First-principles data

According to DD-PBE0 on HSE06 geometries, the complex formed by a substitutional Ge impurity at the Al site and H in an interstitial position in aluminium nitride (charge -1, spin 1/2, about Cs symmetry, nucleus: Ge with 1 H at 1.66 Å and 3 N at 2.01 to 2.10 Å, part of the defect and with the most spin) (remark: this charge is never the stable one) has a ⁷³Ge quadrupolar coupling constant of 29.8 MHz and a site spin magnetisation (Voronoi-cell integration) of 0.297 electrons. At the HSE06 level, the complex formed by a substitutional C impurity at the O site and a substitutional Ge impurity at the Al site in alpha-aluminum(III) oxide [R-3c] (charge +1, spin 1, about C1 symmetry, nucleus: Ge with 1 C at 1.86 Å and 5 O at 1.86 to 2.03 Å, part of the defect, 1.86 Å from the atom with the most spin) shows a ⁷³Ge quadrupolar coupling constant of 72.3 MHz, a η_Q of 0.18, a site spin magnetisation (Voronoi-cell integration) of 0.006 electrons, a PAW-sphere s spin population of the atom of -0.013 electrons, a local p-channel spin population (PAW-sphere projection) of -0.011 electrons and a d-projected spin magnetization within the atom's PAW sphere of 0.012 electrons. According to r²SCAN on HSE06 geometries, the complex formed by a substitutional Ge impurity at the Si site and Li in an interstitial position in alpha-quartz silicon(IV) oxide (charge 0, spin 1/2, about C1 symmetry, nucleus: Ge with 4 O at 1.78 to 2.01 Å, part of the defect and with the most spin) (remark: this charge is never the stable one) has a ⁷³Ge quadrupolar coupling constant of -35.4 MHz and a site spin magnetisation (Voronoi-cell integration) of 0.460 electrons. According to r²SCAN on HSE06 geometries, a substitutional Ga impurity at the Ge site in argutite (germanium(IV) oxide) (charge 0, spin 1/2, about Cs symmetry, nucleus: Ge with 6 O at 1.83 to 1.97 Å, 1.97 Å from the atom with the most spin) has a ⁷³Ge quadrupolar coupling constant of 18.5 MHz and a site spin magnetisation (Voronoi-cell integration) of -0.007 electrons. At the r²SCAN on HSE06 geometries level, C on Si's site next to Ge on Si's site in beta-Si3N4 [P63/m] (charge +1, spin 1/2, about C1 symmetry, nucleus: Ge with 4 N at 1.80 to 1.90 Å, part of the defect, 3.34 Å from the atom with the most spin) shows a ⁷³Ge quadrupolar coupling constant of -25.5 MHz and a site spin magnetisation (Voronoi-cell integration) of -0.001 electrons. According to r²SCAN on HSE06 geometries, the complex formed by a substitutional Ge impurity at the Zr site and a substitutional N impurity at the O site in monoclinic zirconium(IV) oxide (charge 0, spin 1/2, on the O site with 3 Zr at a mean 2.09 Å, about C1 symmetry, nucleus: Ge with 5 O at 1.86 to 2.07 Å and 1 N at 1.93 Å, part of the defect, 1.93 Å from the atom with the most spin) (remark: this charge is never the stable one) has a ⁷³Ge quadrupolar coupling constant of 15.1 MHz and a site spin magnetisation (Voronoi-cell integration) of -0.008 electrons. At the PBEsol on HSE06 geometries level, Cd on Ga's site next to Ge on Ga's site in wurtzite GaN [P63mc] (charge +1, spin 1/2, about C1 symmetry, nucleus: Ge with 4 N at 1.83 to 1.89 Å, part of the defect, 3.92 Å from the atom with the most spin) shows a ⁷³Ge quadrupolar coupling constant of 14.2 MHz and a site spin magnetisation (Voronoi-cell integration) of 0.000 electrons.